[r2SCAN meta-GGA] ScMg2 (space group P4/nmm, tetragonal), H interstitial: interstitial hydrogen binding energy = 1.10 eV, ΔV on adding one H atom = 2.0 Å³, net cell magnetic moment change ΔM for one added H atom = -0.77 Bohr magnetons
[r2SCAN meta-GGA] Ti2RhGa8 (space group P4/mmm), interstitial H: interstitial hydrogen binding energy = -0.95 eV, ΔV on adding one H atom = 13.0 Å³, net cell magnetic moment change ΔM for one added H atom = 0.00 Bohr magnetons
[r2SCAN meta-GGA] DyCoAl4Si2 (space group P4/mmm, tetragonal), H interstitial (remark: 4f moments left out): interstitial hydrogen binding energy = -0.27 eV, ΔV on adding one H atom = 2.4 Å³, net cell magnetic moment change ΔM for one added H atom = 0.00 Bohr magnetons
[r2SCAN meta-GGA] LaNdThAl6 (space group P6mm, hexagonal), H interstitial (remark: 4f moments left out): interstitial hydrogen binding energy = 0.60 eV, ΔV on adding one H atom = -2.7 Å³, net cell magnetic moment change ΔM for one added H atom = 0.00 Bohr magnetons
[r2SCAN meta-GGA] LaPt2B2C (lanthanum platinum borocarbide) (space group I4/mmm, tetragonal), H interstitial: interstitial hydrogen binding energy = -1.08 eV, ΔV on adding one H atom = 2.9 Å³, net cell magnetic moment change ΔM for one added H atom = 0.00 Bohr magnetons
[r2SCAN meta-GGA] ThCr2Si2-type SmCo2Si2, H interstitial (remark: 4f moments left out): interstitial hydrogen binding energy = -0.16 eV, ΔV on adding one H atom = 3.5 Å³, net cell magnetic moment change ΔM for one added H atom = 1.38 Bohr magnetons
[r2SCAN meta-GGA] Ni2Cu3Al6 (space group P-3m1, trigonal), H interstitial: interstitial hydrogen binding energy = -0.83 eV, ΔV on adding one H atom = 2.0 Å³, net cell magnetic moment change ΔM for one added H atom = 0.00 Bohr magnetons
[DFT (PBEsol)] ZrIr3B4 (space group P63/m, hexagonal), H interstitial: interstitial hydrogen binding energy = -1.36 eV, ΔV on adding one H atom = 3.4 Å³, net cell magnetic moment change ΔM for one added H atom = 0.00 Bohr magnetons
[r2SCAN meta-GGA] Rh2BeSi (space group P4/mmm, tetragonal), H interstitial: interstitial hydrogen binding energy = -1.16 eV, ΔV on adding one H atom = 3.6 Å³, net cell magnetic moment change ΔM for one added H atom = 0.00 Bohr magnetons
[r2SCAN meta-GGA] Gd2Pt (space group Pnma), interstitial H: interstitial hydrogen binding energy = 0.60 eV, ΔV on adding one H atom = 2.4 Å³, net cell magnetic moment change ΔM for one added H atom = -0.34 Bohr magnetons
[r2SCAN meta-GGA] PrOs4B4 (space group P42/n), interstitial H (remark: 4f moments left out): interstitial hydrogen binding energy = -0.18 eV, ΔV on adding one H atom = 2.1 Å³, net cell magnetic moment change ΔM for one added H atom = 0.00 Bohr magnetons
[BEEF-vdW] Ra3Pd8 (space group C2/m, monoclinic), H interstitial: interstitial hydrogen binding energy = 0.13 eV, ΔV on adding one H atom = 6.3 Å³, net cell magnetic moment change ΔM for one added H atom = 0.00 Bohr magnetons
[r2SCAN meta-GGA] LaCoGe3 (space group I4mm, tetragonal), H interstitial: interstitial hydrogen binding energy = -0.40 eV, ΔV on adding one H atom = 3.4 Å³, net cell magnetic moment change ΔM for one added H atom = 0.00 Bohr magnetons
[r2SCAN meta-GGA] Sm2MgSiO6 (space group R-3, rhombohedral), H interstitial (remark: 4f moments left out): interstitial hydrogen binding energy = -3.40 eV, ΔV on adding one H atom = 5.1 Å³, net cell magnetic moment change ΔM for one added H atom = 1 Bohr magnetons
[BEEF-vdW] Sc2MgZrAs4 (space group I4/mmm, tetragonal), H interstitial: interstitial hydrogen binding energy = -1.17 eV, ΔV on adding one H atom = 2.7 Å³, net cell magnetic moment change ΔM for one added H atom = 0.00 Bohr magnetons
[r2SCAN meta-GGA] Pd3Bi (space group Pmma, orthorhombic), H interstitial: interstitial hydrogen binding energy = -0.11 eV, ΔV on adding one H atom = 4.9 Å³, net cell magnetic moment change ΔM for one added H atom = 0.00 Bohr magnetons
[r2SCAN meta-GGA] Er2MgNi2 (space group P4/mbm, tetragonal), H interstitial (remark: 4f moments left out): interstitial hydrogen binding energy = 0.54 eV, ΔV on adding one H atom = -1.5 Å³, net cell magnetic moment change ΔM for one added H atom = 0.00 Bohr magnetons
[r2SCAN meta-GGA] Li11Rh7Pt4Ga22 (space group C2/m), interstitial H: interstitial hydrogen binding energy = -0.68 eV, ΔV on adding one H atom = 6.1 Å³, net cell magnetic moment change ΔM for one added H atom = 0.00 Bohr magnetons
[r2SCAN meta-GGA] LaPrMg4 (space group P4/nmm, tetragonal), H interstitial (remark: 4f moments left out): interstitial hydrogen binding energy = 0.72 eV, ΔV on adding one H atom = -3.3 Å³, net cell magnetic moment change ΔM for one added H atom = 0.00 Bohr magnetons
[r2SCAN meta-GGA] Ac2Pt (space group Pnma, orthorhombic), H interstitial: interstitial hydrogen binding energy = 0.97 eV, ΔV on adding one H atom = -6.2 Å³, net cell magnetic moment change ΔM for one added H atom = 0.00 Bohr magnetons
[r2SCAN meta-GGA] LiPtAlSi (space group F-43m, cubic), H interstitial: interstitial hydrogen binding energy = 0.28 eV, ΔV on adding one H atom = 41.8 Å³, net cell magnetic moment change ΔM for one added H atom = 0.00 Bohr magnetons
[r2SCAN meta-GGA] Y3Ni2PdIn3 (space group P-62m, hexagonal), H interstitial: interstitial hydrogen binding energy = 0.86 eV, ΔV on adding one H atom = 1.9 Å³, net cell magnetic moment change ΔM for one added H atom = 0.00 Bohr magnetons
[BEEF-vdW] Y2Pd2Cd (space group P4/mbm, tetragonal), H interstitial: interstitial hydrogen binding energy = -0.07 eV, ΔV on adding one H atom = 2.9 Å³, net cell magnetic moment change ΔM for one added H atom = 0.00 Bohr magnetons
[r2SCAN meta-GGA] LaNi2B2C (lanthanum nickel borocarbide) (space group I4/mmm, tetragonal), H interstitial: interstitial hydrogen binding energy = -0.68 eV, ΔV on adding one H atom = 4.3 Å³, net cell magnetic moment change ΔM for one added H atom = 0.00 Bohr magnetons
[r2SCAN meta-GGA] LuCoGa5 (space group P4/mmm, tetragonal), H interstitial: interstitial hydrogen binding energy = -0.65 eV, ΔV on adding one H atom = 3.4 Å³, net cell magnetic moment change ΔM for one added H atom = 0.00 Bohr magnetons
[r2SCAN meta-GGA] CaLaPd6 (space group P4/mmm), interstitial H: interstitial hydrogen binding energy = 0.50 eV, ΔV on adding one H atom = 3.0 Å³, net cell magnetic moment change ΔM for one added H atom = 0.00 Bohr magnetons
[r2SCAN meta-GGA] LaScCu4 (space group P6/mmm, hexagonal), H interstitial: interstitial hydrogen binding energy = 0.36 eV, ΔV on adding one H atom = 3.0 Å³, net cell magnetic moment change ΔM for one added H atom = 0.00 Bohr magnetons
[r2SCAN meta-GGA] ZrTi2B6 (space group P6/mmm, hexagonal), H interstitial: interstitial hydrogen binding energy = -1.55 eV, ΔV on adding one H atom = 2.1 Å³, net cell magnetic moment change ΔM for one added H atom = 0.00 Bohr magnetons
[r2SCAN meta-GGA] B20 PtAl, H interstitial: interstitial hydrogen binding energy = -1.21 eV, ΔV on adding one H atom = 4.2 Å³, net cell magnetic moment change ΔM for one added H atom = 0.00 Bohr magnetons
[DFT (PBE)] LuNiB4 (space group Cmmm, orthorhombic), H interstitial: interstitial hydrogen binding energy = -1.05 eV, ΔV on adding one H atom = 2.4 Å³, net cell magnetic moment change ΔM for one added H atom = 0.00 Bohr magnetons
[r2SCAN meta-GGA] HoRuIrSi2 (space group P4/nmm, tetragonal), H interstitial (remark: 4f moments left out): interstitial hydrogen binding energy = -0.21 eV, ΔV on adding one H atom = 1.9 Å³, net cell magnetic moment change ΔM for one added H atom = 0.00 Bohr magnetons
[r2SCAN meta-GGA] HoRhIrSi2 (space group P4/nmm, tetragonal), H interstitial (remark: 4f moments left out): interstitial hydrogen binding energy = -0.55 eV, ΔV on adding one H atom = 1.8 Å³, net cell magnetic moment change ΔM for one added H atom = 0.00 Bohr magnetons